Calculated properties

We ran HSE06 hybrid DFT on Gd2ScGaO6 (space group P21/c, #14) and found that its high-frequency dielectric constant is 4.19, its lowest optical phonon frequency ω_opt(Γ) is 86 cm-1 and its highest zone-centre vibrational frequency including the LO shift is 679 cm-1.
When defect chalcopyrite ZnAl2Te4 is calculated with HSE06 hybrid DFT, the calculated bandgap energy is 2.5 eV.